Formula; Case; Method; Remark; Net Hf growth per cycle (100 °C) [atoms/nm²]; Net Si growth per cycle (100 °C) [atoms/nm²]; Net Hf growth per cycle (200 °C) [atoms/nm²]; Net Si growth per cycle (200 °C) [atoms/nm²]; Net Hf growth per cycle (300 °C) [atoms/nm²]; Net Si growth per cycle (300 °C) [atoms/nm²]
thermal ALD of HfSi on Si-terminated HfSi(210) (axes b < c < a) from Hf(N(CH3)2)3Cp, then SiH4; doses: 10 Pa for 2 s then 100 Pa for 10 s, with 5 s purges; a mean-field microkinetic model on RPBE//rev-vdW-DF2 (worse than guessing on published processes); "this model missed its lab check; the model has no sink for the precursor's carbon, so any that stays limits growth; no growth of HfSi; that may be false, as this functional puts deposition too far uphill"; 0.00; 0.00; 0.00; 0.00; 0.00; 0.00